Calculated properties

compound, space group, system, method, magnetic moment [Bohr magnetons per atom]
Co3Al2GeO8, "Imm2, No. 44", "-2.25% [100] uniaxial strain, lateral dimensions fixed", HSE, 0.21
Fe4CoNi3, "P4mm, No. 99", (100)-plane biaxial strain: +2.4%, revPBE, 1.73